{"compound": "Zr2MnPt9", "space_group": "No. 123", "method": "DFT (r2SCAN)", "formation energy [eV/atom]": -0.9}
{"compound": "Rh2CoAl3", "space_group": "No. 123", "method": "DFT (LDA)", "remark": "doubtful: it includes the strain energy of another functional's geometry", "formation energy [eV/atom]": -0.9}
{"compound": "BaOsN3", "space_group": "No. 26", "method": "vdW-DF-C09", "remark": "doubtful: it includes the strain energy of another functional's geometry", "formation energy [eV/atom]": -0.5}
{"compound": "TiRu4Ge3", "space_group": "No. 47", "method": "PET-MAD-S 1.6 (machine-learned potential)", "formation energy [eV/atom]": -0.4}